## orthorhombic Th$_2$IrS (space group Cmcm)
r²SCAN results
shear modulus: 37 GPa
modulus of elasticity in tension: 100 GPa

## rhombohedral Sb$_4$Te$_2$S (space group R$\bar{3}$m)
r2SCAN+rVV10 results
shear modulus: 20 GPa
modulus of elasticity in tension: 49 GPa

## trigonal Fe$_2$Co$_3$Ge (space group P$\bar{3}$m1)
r²SCAN results
shear modulus: 108 GPa
modulus of elasticity in tension: 276 GPa

## monoclinic ZrSn$_2$O$_4$ (space group C2/m)
r2SCAN+rVV10 results
shear modulus: 31 GPa
modulus of elasticity in tension: 74 GPa

## rhombohedral Mg$_3$NiPd$_{12}$B$_2$ (space group R3m)
GGA-PBEsol results
shear modulus: 58 GPa
modulus of elasticity in tension: 157 GPa

## tetragonal LiMnSb (space group P4/nmm)
r2SCAN+rVV10 results
shear modulus: 24 GPa
modulus of elasticity in tension: 58 GPa

## K2GeSiB6 (space group R3m)
r²SCAN results
shear modulus: 83.2 GPa
modulus of elasticity in tension: 194 GPa

## cubic MnRhTe (space group F$\bar{4}$3m)
r²SCAN results
shear modulus: 29 GPa
modulus of elasticity in tension: 81 GPa

## orthorhombic Ba$_3$Bi$_2$ (space group Pnma)
r2SCAN+rVV10 results
shear modulus: 13 GPa
modulus of elasticity in tension: 34 GPa

## cubic MgSc$_2$S$_4$ (magnesium scandium sulfide) (space group Fd$\bar{3}$m)
r²SCAN results
shear modulus: 29 GPa
modulus of elasticity in tension: 78 GPa

## cubic CrTeI (space group F$\bar{4}$3m)
r2SCAN+rVV10 results
shear modulus: 17 GPa
modulus of elasticity in tension: 42 GPa

## BaIn2Ge6As2 (space group R-3m)
r²SCAN results
shear modulus: 41 GPa
modulus of elasticity in tension: 99 GPa